Computed values

MoON [#187] was studied in DFT-r2SCAN, where its rigidity modulus equals 88 GPa and its Young modulus equals 237 GPa.
Rb2SnBr2F2 [Pnma] was studied in r2SCAN+rVV10, where its rigidity modulus equals 7 GPa and its Young modulus equals 18 GPa.
Within DFT-r2SCAN, LiAl3 [I4/mmm] is found to have a rigidity modulus of 42 GPa and a Young modulus of 104 GPa.
W2Si3As3SeS3 [P-6] was studied in r2SCAN+D4, where its rigidity modulus equals 21 GPa and its Young modulus equals 53 GPa.
NbBO4 [I41/amd] was studied in DFT-r2SCAN, where its rigidity modulus equals 158 GPa and its Young modulus equals 399 GPa.
Within DFT-r2SCAN, Mg3Cu2H [#139] is found to have a rigidity modulus of 30 GPa and a Young modulus of 78 GPa.
Li4C3 [C2/m] was studied in r2SCAN+rVV10, where its rigidity modulus equals 43.4 GPa and its Young modulus equals 106 GPa.
Ag2CuTaSe4 [#111] was studied in r2SCAN+rVV10, where its rigidity modulus equals 13 GPa and its Young modulus equals 34 GPa.
ThOsSb3 [#57] was studied in DFT-r2SCAN, where its rigidity modulus equals 55 GPa and its Young modulus equals 141 GPa.
hexagonal InGaO3 [P63/mmc] was studied in DFT-r2SCAN, where its rigidity modulus equals 83 GPa and its Young modulus equals 218 GPa.
Within DFT-r2SCAN, Ti2AlC2 [P-6m2] is found to have a rigidity modulus of 123 GPa and a Young modulus of 302 GPa.
LuSn3 [#63] was studied in DFT-r2SCAN, where its rigidity modulus equals 36 GPa and its Young modulus equals 92 GPa.
Mg3Al2B10 [P6/mmm] was studied in DFT-r2SCAN, where its rigidity modulus equals 136 GPa and its Young modulus equals 324 GPa.
NaNbSb2O6 [#205] was studied in r2SCAN+U, where its rigidity modulus equals 36 GPa and its Young modulus equals 91 GPa.
NaBaBi [P-62m] was studied in r2SCAN+rVV10, where its rigidity modulus equals 19 GPa and its Young modulus equals 46 GPa.
Within DFT-r2SCAN, Lu2CN [P4/mmm] is found to have a rigidity modulus of 116 GPa and a Young modulus of 281 GPa.
B8AsP [#160] was studied in r2SCAN+rVV10, where its rigidity modulus equals 167 GPa and its Young modulus equals 385 GPa.
Within r2SCAN+rVV10, AgCd2InS4 [#82] is found to have a rigidity modulus of 15 GPa and a Young modulus of 42 GPa.
GaAl2As3 [#156] was studied in DFT-r2SCAN, where its rigidity modulus equals 46 GPa and its Young modulus equals 114 GPa.
PbLa4Si3O13 [#173] was studied in DFT-r2SCAN, where its rigidity modulus equals 53 GPa and its Young modulus equals 140 GPa.
Within DFT-r2SCAN, Sr3Ti3O8 [Cmmm] is found to have a rigidity modulus of 98 GPa and a Young modulus of 247 GPa.
Within r2SCAN+rVV10, CdZn3BiSb7 [#4] is found to have a rigidity modulus of 21 GPa and a Young modulus of 54 GPa.
ScHfNb2N4 [P-3m1] was studied in DFT-r2SCAN, where its rigidity modulus equals 162 GPa and its Young modulus equals 408 GPa.
Within DFT-r2SCAN, Sc3Ti5C8 [#166] is found to have a rigidity modulus of 139 GPa and a Young modulus of 344 GPa.